DFT results

wurtzite ZnO, silicon substituting for zinc (Si_Zn), q = +2, w/o free-carrier scattering, directional avg. by r²SCAN + T-matrix and Boltzmann transport (remark: this method missed its lab check on dopants that give free carriers; the defect's scattering is probably a little low) → κ_L at 300 K with 1 × 10¹⁷ defects/cm³ 48.1 W/mK, k_L (300 K, defect conc. 1e18 cm⁻³) 47.8 W/mK, lattice thermal conductivity at 300 K for a defect concentration of 1 × 10¹⁹ cm⁻³ 45.7 W/mK, lattice contribution to the thermal conductivity at 300 K with 1 × 10²⁰ defects per cm³ 34.0 W/mK, κ_lat(300 K) at a defect concentration of 1×10²¹ cm⁻³ 15.1 W/mK
4H-SiC [P63mc], F on C's site, 4H polytype, hexagonal (h) C site, charge -1, F relaxed off the site, no free-carrier scattering, 1e20 defects/cm³, averaged over directions by PBEsol (partly with r²SCAN force constants) + T-matrix and Boltzmann transport (remark: the same calculation in r2SCAN missed its lab check on dopants that give free carriers; from a small supercell, whose images affect the defect strongly) → κ_L (300 K, defect mass perturbation only) 412 W/mK
rock salt MgO, niobium substituting for magnesium (Nb_Mg), defect conc. 1E20/cm³, zero charge, 3 unpaired e⁻ by PBEsol (partly with r²SCAN force constants) + T-matrix and Boltzmann transport (remark: the same calculation in r2SCAN missed its lab check; leaves out scattering by the defect's spin or reorientation) → LTC at 300 K with a 20 nm boundary MFP 16.7 W/mK, LTC at 300 K with a 100 nm boundary MFP 25.0 W/mK, LTC at 300 K with a 1000 nm boundary MFP 32.6 W/mK
α-Al2O3, beryllium substituting for aluminum (Be_Al), q = -1, Be displaced from the lattice site, without electron-phonon scattering, isotropic average by r²SCAN + T-matrix and Boltzmann transport (remark: this method missed its lab check on dopants that give free carriers; the defect's scattering is probably a little low) → κ_L at 300 K with 1 × 10¹⁷ defects/cm³ 39.5 W/mK, k_L (300 K, defect conc. 1e18 cm⁻³) 39.4 W/mK, lattice thermal conductivity at 300 K for a defect concentration of 1 × 10¹⁹ cm⁻³ 38.8 W/mK, lattice contribution to the thermal conductivity at 300 K with 1 × 10²⁰ defects per cm³ 34.6 W/mK, κ_lat(300 K) at a defect concentration of 1×10²¹ cm⁻³ 22.9 W/mK
β-Si3N4 [P63/m], gold substituting for silicon (Au_Si), off-centre Au configuration, q = -3, n_def = 1 × 10^20 cm^-3, phonon–electron scattering omitted, directional avg. by HSE06 (partly with r²SCAN force constants) + T-matrix and Boltzmann transport (remark: the same calculation in r2SCAN missed its lab check on dopants that give free carriers; this method makes the pure crystal's conductivity far too high) → κ_L (300 K, defect mass perturbation only) 66.4 W/mK
diamond-cubic Ge [Fd-3m], interstitial H, charge -1, no free-carrier scattering, 1e20 defects/cm³ by PBEsol (partly with r²SCAN force constants) + T-matrix and Boltzmann transport (remark: the same calculation in r2SCAN missed its lab check on dopants that give free carriers; from a small supercell, whose images affect the defect strongly; the host's gap nearly or wholly closes in this functional; sensitive to a small gap between the defect's levels) → lattice thermal conductivity at 300 K with defect scattering from force-constant changes only (defect mass neglected) 37.3 W/mK
zinc blende BAs, interstitial lithium (Li_i), q = +1, without phonon-carrier scattering by r²SCAN + T-matrix and Boltzmann transport (remark: this method missed its lab check on dopants that give free carriers) → κ_L at 300 K with 1 × 10¹⁷ defects/cm³ 1440 W/mK, k_L (300 K, defect conc. 1e18 cm⁻³) 1360 W/mK, lattice thermal conductivity at 300 K for a defect concentration of 1 × 10¹⁹ cm⁻³ 907 W/mK, lattice contribution to the thermal conductivity at 300 K with 1 × 10²⁰ defects per cm³ 326 W/mK, κ_lat(300 K) at a defect concentration of 1×10²¹ cm⁻³ 119 W/mK
wurtzite AlN [P63mc], interstitial carbon (C_i), direction-averaged, q = +2, n_def = 1e20 cm⁻³, carrier-phonon scattering not included by r²SCAN + T-matrix and Boltzmann transport (remark: this method missed its lab check on dopants that give free carriers; the defect's scattering is probably a little low) → LTC at 300 K with a 20 nm boundary MFP 25.6 W/mK, LTC at 300 K with a 100 nm boundary MFP 47.0 W/mK, LTC at 300 K with a 1000 nm boundary MFP 69.7 W/mK